Calculated properties

Task: estimate the PET-OMat-S (machine-learned potential) result for InCu4Cd in F-43m, #216 (remark: without LO-TO splitting).
Answer: highest zone-center phonon 287 cm-1

Q: What does DFT (PBEsol) give for MoWNb2 in Fm-3m, #225 (remark: without LO-TO splitting)?
A: The highest zone-center phonon is 250 cm-1.

Task: estimate the MACE-MPA-0 (machine-learned potential) result for Cu3BiSe4 in P-43m (remark: without LO-TO splitting).
Answer: highest zone-center phonon 173 cm-1

Q: What does DFT (PBEsol) give for Al2CoPd6 in Fmmm, #69 (remark: not the ground state; without LO-TO splitting)?
A: The highest zone-center phonon is 323 cm-1.